Simulation summary

Q: What does MACE-MPA-0 (machine-learned potential) give for tetragonal Fe2 Mn1 Pt1 [I4/mmm] (remark: not the ground state; doubtful: it relaxed to a cell whose proportions differ from the given one's by over 8%)?
A: The lowest optical-branch frequency at the BZ center (negative for an imaginary mode) is 148.2 cm^-1.